DFT results

trigonal Al2NP (P3m1, #156) was studied in LDA (remark: doubtful: it includes the strain energy of another functional's geometry), where its E_form equals -0.9 eV per atom. The (0 0 1) facet of monoclinic ZnSnO3 (C2/m, #12) (15.3 Å thick) was studied in SevenNet-l3i5 (machine-learned potential), where its γ_surf equals 0.8 J m⁻². Within HSE06, the (010) surface of CdP4 (P21/c) (5.1 Å film) (remark: doubtful: the cells may differ in a second way, such as a distortion that only some of them made, so their differences needn't come from the stated change) is found to have an EA of 4.7 eV. The (10-10) facet of hexagonal WAl5 (P6322, #182) (4.3 Å thick) was studied in r2SCAN, where its γ_surf equals 2.1 J m⁻². A neutral aluminum antisite on the arsenic site (next to 3 Al and 1 Ga) in trigonal GaAlAs2 (P3m1, #156) (-0.8% biaxial (0001) strain, 36-atom supercell, elemental reference states) was studied in MACE-MPA-0 (machine-learned potential), where its ΔEf equals 2.4 eV. tetragonal Zr4CoAu (I422, #97) was studied in PBE, where its minimum optical phonon frequency ω_min at the Γ point (imaginary modes negative) equals 65.78 cm-1. Substitutional indium on the silicon site in a sheet of SiS2 (substitution level 1/8) was studied in PET-OMat-S (machine-learned potential), where its substitutional energy equals 1.3 eV. Within optB88-vdW, a neutral gold self-interstitial in tetragonal SrAu2O4 (I41/a, #88) (supercell size: 28 atoms) (remark: doubtful: the moment doesn't fit the electron count, so bands are partly filled on this k-mesh) is found to have a net μ_spin per cell of 0.787 Bohr magnetons and a largest local magnetic moment (spin contribution) of 0.109 Bohr magnetons. Within PBEsol, the (010) surface of PtNiSi2 (Pmc21) (17.4 Å film) is found to have a density of states within about 0.2 eV of the Fermi energy of 0.422 states/eV per atom. monoclinic CdHfO3 (Cm, #8) was studied in PBEsol, where its E_form equals -2.5 eV per atom. A neutral thallium monovacancy in tetragonal TlI (I4/mmm, #139) (in-plane strain: +1% biaxial, plane: (001), cell size: 32 atoms, μ_I at the I-rich limit) was studied in PET-OMat-S (machine-learned potential), where its ΔEf equals -0.2 eV. Within PBEsol, tetragonal Pt2Ni2Si3Ge (I4mm, #107) is found to have a volume per atom of 13 Å³ per atom. Within LDA, a two-dimensional structure of Zn3PbSi2Cl18 is found to have an EA of 6.4 eV. A (100)-oriented slab of Pt2Ni3 (slab thickness ca. 8 Å, Miller indices {211} in the underlying cubic lattice, Au substitution at the outermost Pt positions) was studied in optB88-vdW, where its work function Φ equals 5.3 eV. tetragonal ScInN2 (P4/mmm, #123) was studied in PBE (remark: doubtful: it includes the strain energy of another functional's geometry), where its E_form equals -0.7 eV per atom. Within PBEsol+U, substitutional fluorine on the oxygen site (site 1 of 10) in monoclinic Ta3VO10 (Pm, #6) (doped with 5% fluorine) is found to have a net μ_spin per cell of 1 Bohr magnetons and a largest local magnetic moment (spin contribution) of 0.553 Bohr magnetons. The (11-20) surface of PbCdSTe (R3m) (8.5 Å film) was studied in HSE06@PBE, where its EA equals 3.3 eV. Within SevenNet-l3i5 (machine-learned potential), substitutional germanium on the thallium site in hexagonal TlBi2 (P6/mmm, #191) (substitution level 1/12) is found to have a substitutional energy of 0.7 eV. Within PBE+D3(BJ), monoclinic Ga5AlPN2As3 (Pm, #6) (remark: doubtful: it includes the strain energy of another functional's geometry) is found to have an energy relative to the composition-weighted average of Ga5AlP3As3 and Ga5AlN3As3 in their Pm forms of 53.94 meV/atom. orthorhombic SrPbHfRuO6 (Pmmm, #47) was studied in PBE, where its spin polarization near the Fermi level equals -43.34 %. Within HSE06, rhombohedral In2Ga3As4Sb (R3m, #160) is found to have a calculated direct band gap of 0.269 eV. Within PBE0@PBE, a two-dimensional structure of BiSbSe2Te is found to have an EA of 4.2 eV. Within PBE+D3(BJ), a sheet of NbWS4 (Cm) (1 layer) is found to have a density of states within about 0.2 eV of the Fermi energy of 0.458 states/eV per atom. Within MACE-MPA-0 (machine-learned potential), a neutral silicon monovacancy (site 2 of 2) in triclinic HfSnGe2Si2N8 (P1, #1) (28-atom simulation cell, with respect to the elemental phases) is found to have a ΔEf of 7.9 eV.